First-principles data

[DFT (PBE)] TbTaB4 in P6/mmm, no. 191 (remark: 4f moments left out): magnetic moment per atom = 0.00 μB/atom